Compound	Space group	Method	Result
HfIn3F7	Cm	r2SCAN	density 4.97 g/cc
CrGdCsS3	Cmcm	r²SCAN+rVV10	cell volume per atom 27.4 Å³/atom